First-principles data

r2SCAN, of the electrons alone, at long wavelengths gives CsKHfO3 [I4mm] a refractive index of 1.816 and a birefringence of 0.091.

r2SCAN, of the electrons alone, at long wavelengths gives ScCN2H(CN2) [Cm] a refractive index of 1.968 and a birefringence of 0.768.

r2SCAN, of the electrons alone, at long wavelengths gives Cs8Ta7SbF48 [R3] a refractive index of 1.430 and a birefringence of 0.003.

r2SCAN, of the electrons alone, at long wavelengths predicts that Rb2PbGeBr6 [Pc] has a refractive index of 1.954 and a birefringence of 0.123.

r2SCAN, of the electrons alone, at long wavelengths gives KTlSe [P4/nmm] a refractive index of 2.419 and a birefringence of 0.022.

r2SCAN, of the electrons alone, at long wavelengths gives CsIn(OH)4 [C2] a refractive index of 1.678 and a birefringence of 0.023.

r2SCAN, of the electrons alone, at long wavelengths predicts that RaBaI2F2 [P4mm] has a refractive index of 1.854 and a birefringence of 0.033.

r2SCAN, of the electrons alone, at long wavelengths gives cubic zirconium oxide sulfide a refractive index of 2.649 and a birefringence of 0.000.

r2SCAN, of the electrons alone, at long wavelengths predicts that BaO4H2 [Pccn] has a refractive index of 1.690 and a birefringence of 0.059.

r2SCAN, of the electrons alone, at long wavelengths predicts that delta-lithium aluminium oxide has a refractive index of 1.731 and a birefringence of 0.010. In experiments on LiAlO2 (phase not stated), the refractive index is 1.606 (at 589 nm, along c).

r2SCAN, of the electrons alone, at long wavelengths gives Pb2ZnTeO6 [Fm-3m] a refractive index of 2.350 and a birefringence of 0.000.

r2SCAN, of the electrons alone, at long wavelengths gives yttrium metaborate [P1] a refractive index of 1.657 and a birefringence of 0.114.